transition-state theory on ωB97M-V//r2SCAN+rVV10 gives tetrakis(ethylmethylamido)hafnium adsorbed on a full inhibitor layer of butanethiol (bound by BuSH + OH* → C4H9S* + H2O; 3.3 per nm²) on amorphous HfO2 with 6.7 OH per nm² (1.19 nm² cell) (remark: not checked against measurements; one patch of a glass that a learned potential made; with estimated vibrations) a log10 of the rate constant of molecular desorption in s⁻¹ (150 °C) of 10.1 and a log10 of the rate constant of molecular desorption in s⁻¹ (250 °C) of 12.1.
ωB97M-V//PBE0-D3(BJ) predicts that the gas-phase reaction SiHBr3 → SiHBr2 + Br (remark: not checked against measurements) has a reaction enthalpy at 298 K of 373.8 kJ/mol.
r2SCAN+rVV10 gives isolated Sc atom on a suspended pristine GaS monolayer (remark: not checked against measurements; a trap on the path costs more to leave; the highest hop lies on one face, not in the crossing) a barrier to pass through the sheet from where it lands of 0.14 eV.
r2SCAN-D4//PBE0-D3(BJ) predicts that the gas-phase reaction InMe2(NEtMe) → InMe(NEtMe) + Me (remark: not checked against measurements) has a bond dissociation enthalpy at 298 K of 236.6 kJ/mol.
LAK on r2SCAN geometries predicts that an O atom (bonded to 2 In and 2 Ga at 1.86 to 2.45 Å) in amorphous In-Ga oxide (In:Ga = 2:1) (defect-free, quenched sample 2) (remark: such values missed their lab check; a learned potential made the glass) has a quadrupole coupling C_Q of ¹⁷O of 4.32 MHz.
HSE06 on r2SCAN geometries predicts that an O atom (bonded to 2 In and 1 Ga; 3.17 Å from the defect) at an O vacancy holding one H (charge +1; as H on metal; the missing O was bonded to 2 In and 1 Ga; nearest metals Ga at 1.9 Å, In at 2.3 Å, In at 2.6 Å, Zn at 2.8 Å and In at 3.1 Å) in amorphous InGaZnO4 quenched at 270 K/ps (remark: such values missed their lab check; a learned potential made the glass) has a quadrupole coupling C_Q of ¹⁷O of 4.59 MHz.
ωB97X-D3(BJ) predicts that gaseous InF3(PMe3)⁺ (doublet, in loosely held pieces, cation of: trifluoro(trimethylphosphine)indium) has a shortest In-F distance of 1.891 Å and a In-P distance of 3.700 Å.
r2SCAN+rVV10 predicts that a hexagonal wurtzite Al0.67Sc0.33N(0001) slab between the Hf-terminated (111) surfaces of two HfN electrodes shorted together (monodomain film with 8 cation planes and abrupt contacts, minority cation ordered in zigzag chains, mismatch taken up by straining the rocksalt HfN, contact at the tail end of P) (remark: not checked against measurements) has an areal density of contacts from the film's Al to the electrode's Hf of 21.7 per nm², a shortest length of contacts from the film's Al to the electrode's Hf of 3.21 Å and a mean length of contacts from the film's Al to the electrode's Hf of 3.23 Å.
CCSD(T)//PBE0-D3(BJ) predicts that the gas-phase reaction [ScEt3]2 → 2 ScEt3 (remark: not checked against measurements) has a dissociation enthalpy at 298 K of 212.5 kJ/mol.
harmonic transition-state theory on rev-vdW-DF2 gives the reaction N2H4* → 2 NH2* on Ru(0001) precovered with 1.3 (EtCp) per nm² (in-plane cell area 1.59 nm²) (remark: this method missed its lab check on clean surfaces' barriers; any barrier to entering the layer is left out) a log10 of the reaction probability per collision from the gas (300 °C, if the layer doesn't block it) of 0.0.
TASK on r2SCAN geometries predicts that cubic SiC (3C, F-43m) with 6.25% of the carbon atoms replaced by tellurium (3.0×10²¹ cm⁻³) (non-SOC calculation, ordered array of neutral impurities, host at its undoped r2SCAN lattice constants) (remark: not checked against measurements) has a Fermi level above the conduction band edge (undoped host with as many electrons in rigid bands) of 1.512 eV and a density of states at the Fermi level (undoped host with as many electrons in rigid bands) of 7.5e+21 per eV per cm³.
a collision-limit estimate on ωB97M(2)//PBE0-D3(BJ) gives the gas-phase reaction YPhCl2 → YCl2 + Ph (remark: not checked against measurements) a log10 of an upper bound on the high-pressure rate constant in s⁻¹ (200 °C) of -18.3, a log10 of an upper bound on the high-pressure rate constant in s⁻¹ (300 °C) of -11.9 and a log10 of an upper bound on the high-pressure rate constant in s⁻¹ (400 °C) of -7.3.
r2SCAN-D4//ωB97X-D3(BJ) predicts that the gas-phase dissociative electron attachment e⁻ + Zn(NCO)2 → Zn(NCO) + NCO⁻ (remark: not checked against measurements) has a thermochemical threshold energy at 0 K of 0.90 eV.
r2SCAN+rVV10 gives the etch step (*Si)3SiH + HF(g) + H2O(g) → (*Si)2SiHF + *SiH + H2O(g) (HF breaking the Si-Si back bond, with H2O as the proton's relay) on Si(111) covered by 1 ML H (one per top Si atom) (surface area of 1.15 nm² per cell) a lower bound on the transition state's imaginary frequency of 1072 cm-1.
DFT (PBEsol) predicts that fluorine interstitial at the coincident-site interface joining the tetragonal polymorph of MoSi2(110) to the N-terminated TiN(111) face (0.71 nm² of interface per solute atom, surface cell ratio 4:9, relative rotation 0.1°, residual TiN strain 0.9% / 0.6%) (remark: not checked against measurements; an idealized interface, with no sites tried inside the TiN) has a segregation energy from an interstitial site in bulk MoSi2 (negative if bound) (most stable site) of -5.28 eV.
DD-RSH-CAM predicts that Br on O's site in rutile GeO2 (space group P42/mnm) has a distance from the Br atom to its nearest neighbour, Ge (charge +1) of 2.23 Å and a displacement of the Br atom from the lattice site (charge +1) of 0.25 Å.
r2SCAN on HSE06 geometries predicts that iron replacing silicon in α-quartz SiO2 (charge -1, spin 5/2, about C2 symmetry, nucleus: O with 1 Si at 1.58 Å and 1 Fe at 1.84 Å, 1.84 Å from the atom with the most spin, mean of 2 alike) has a quadrupole coupling eQVzz/h of ¹⁷O of -3.05 MHz and a net spin on the atom (in its Voronoi cell) of 0.186 electrons.
PBEsol + defect scattering theory predicts that iridium replacing silicon in tetragonal MoSi2 (space group I4/mmm) (remark: not checked against measurements; only the initial slope, as a whole at.% may add far less) has a residual resistivity in the dilute limit (averaged over directions) of 346 μΩ cm per at.%.
r2SCAN meta-GGA predicts that antimony on a silicon site at an antiphase domain boundary lying on (110) in cubic SiC (space group F-43m) (after a lateral shift from the ideal structure, charge state +1) has a distance from Sb to its nearest atom (on the site nearest the fault plane) of 2.052 Å and a distance from Sb to its nearest atom (far from the fault) of 2.059 Å.
r2SCAN+rVV10//rev-vdW-DF2 predicts that the (10-11) facet of hexagonal VSi2 (space group P6222) (outer planes as cut: VSi/Si/Si2/Si at depths of 0.0/0.5/1.1/1.7 Å) (remark: not checked against measurements) has a surface energy (at mid-range chemical potentials) of 2.6 J/m².
rev-vdW-DF2 gives the elementary step CH2C(O)CHC(CH2)O* + * → CH2C(O)CHC(CH)O* + H* on Mo(111) (remark: not checked against measurements) a reaction energy (each species adsorbed separately) of 0.02 eV.
r2SCAN+rVV10 predicts that the reaction InCH3(g) → InCH3* (adsorption of a growth species) on bare (111)B face of GaAs reconstructed with 2×2 periodicity (A = 1.66 nm² per surface cell) (remark: not checked against measurements; a bond of the slab itself opens) has an adsorption energy (negative if bound) of -1.83 eV.
r2SCAN-D4//ωB97X-D3(BJ) predicts that the gas-phase reaction HfCpCl3 + Si(OH)(OSiH3)3 → Hf(OSi(OSiH3)3)Cl3 + CpH (second reactant: a molecular model of a lone silanol; surface modeled: silica) (remark: not checked against measurements) has a reaction enthalpy at 298 K of 1.2 kJ/mol.
r2SCAN+rVV10 predicts that a sodium interstitial in monoclinic As2Se3 (space group C2/m) has a distance from the Na atom to its nearest neighbour, Se (charge +1) of 2.77 Å.
PBE0-D3(BJ)//ωB97X-D3(BJ) gives the gas-phase reaction MoOCl4 + Si(NH2)(OSiH3)3 → MoO(NH2)Cl3 + SiCl(OSiH3)3 (second reactant: a molecular model of an amino group on oxide; surface modeled: silicon oxynitride) (remark: not checked against measurements) a reaction enthalpy at 298 K of -9.8 kJ/mol.
r2SCAN+rVV10 gives the reaction Ru(EtCp)(dmpd) → Ru(dmpd)* + EtCp* (Ru(EtCp)(dmpd) = (2,4-dimethylpentadienyl)(ethylcyclopentadienyl)ruthenium) at a full inhibitor layer of butanethiol (bound by BuSH → C4H9S* + ½ H2; 5.6 per nm²), less one molecule per cell, on TiN (100), bare (A = 1.78 nm² per cell) (remark: not checked against measurements; from a constrained structure, not a true saddle; its electronic state is in doubt; the reference layer relaxed to a lower form) an activation barrier (from the adsorbed state) of 6.61 eV.
r2SCAN molecular dynamics gives one impact of a neutral 15 eV He atom on uncovered W(100) substrate (incidence along the surface normal, impact parameter 0.90 Å with respect to first-layer W and 1.31 Å with respect to W at 1.5 Å depth, surface temperature 0 K, depth counted downward from the top host atom) (remark: one trajectory, not a mean) a depth of the projectile (at 13.7 fs) of -0.49 Å, a depth of the projectile (at 16.7 fs) of -0.38 Å, a depth of the projectile (at 22.5 fs) of -0.51 Å, a depth of the projectile (at 28.3 fs) of -1.11 Å, a depth of the projectile (at 36 fs) of -2.56 Å and a depth of the projectile (at 41 fs) of -3.54 Å.
harmonic transition-state theory on rev-vdW-DF2 predicts that the reaction SiH3OH* → SiH3* + OH* on Si-terminated tetragonal WSi2(112) (remark: this method missed its lab check on barriers) has a log10 of the forward rate constant in s⁻¹ (200 °C) of 7.6, a log10 of the forward rate constant in s⁻¹ (300 °C) of 8.2, a log10 of the forward rate constant in s⁻¹ (400 °C) of 8.7, a log10 of the backward rate constant in s⁻¹ (300 °C, per site at unit coverages) of -1.0 and a log10 of the reaction probability per collision from the gas (300 °C) of -3.3.
harmonic transition-state theory on rev-vdW-DF2 gives dissociation of adsorbed CH3NH into CH2NH* and H* on Si-terminated TaSi2(10-12) (remark: this method missed its lab check on barriers) a log10 of the forward rate constant in s⁻¹ (200 °C) of -2.5, a log10 of the forward rate constant in s⁻¹ (300 °C) of 0.1 and a log10 of the forward rate constant in s⁻¹ (400 °C) of 2.0.
r2SCAN+rVV10 gives an inhibitor layer of pyridine (bound by pyridine → C5H4N* + H*) on amorphous MoO3, OH coverage 4.1 nm⁻² (native MoOx model) (surface cell area 1.46 nm², 0.7 molecules nm⁻²) (remark: its electronic state is in doubt; one patch of a glass that a learned potential made; sensitive to the site; some protons have moved; this layer may not form) a fraction of the surface covered by the molecules' van der Waals spheres of 0.16, a diameter of the widest opening of 9.6 Å and a mean height of the molecules' top atoms above the surface of 2.5 Å.
r2SCAN+rVV10 predicts that OH adsorbed on bare Ta(110) (coverage 0.81 per nm², intact) (remark: at best metastable, as a reacted form is lower in r2SCAN+rVV10) has a deformation energy of the surface of 0.09 eV, a deformation energy of the adsorbate of 0.01 eV, an interaction energy of the deformed adsorbate and surface of -5.40 eV, a nonlocal dispersion term of the adsorption energy of -0.14 eV, a zero-point energy change on adsorption of 0.14 eV and a highest harmonic wavenumber of the adsorbate of 3759 cm-1.
ωB97M-V without VV10//ωB97X-D3(BJ) predicts that gaseous As(iPr)Cl2 (name: dichloro(isopropyl)arsine) (remark: not checked against measurements) has a mean static electronic polarizability of 14.5 Å³.